Calculated properties

gaseous HOI, name: hypoiodous acid by ωB97M-V//ωB97X-D3(BJ) => I 5p character of the excess-electron orbital in the relaxed anion 85 %, O 2p character of the excess-electron orbital in the relaxed anion 11 %